- GaAs, H–vacancy defect pair (H_i–V_Ga), charge -1, spin 1/2, about Cs symmetry, nucleus: As with 4 Ga at 2.45 to 2.47 Å, 4.14 Å from the atom with the most spin, mean of 2 alike: DD-PBE0 on HSE06 geometries (remark: probably depends on the cell's size; the isotropic part lacks core polarization) ⁷⁵As isotropic hfcc 5.45 MHz, axial component T of the As-75 hyperfine tensor (A∥ = a_iso + 2T) 10.1 MHz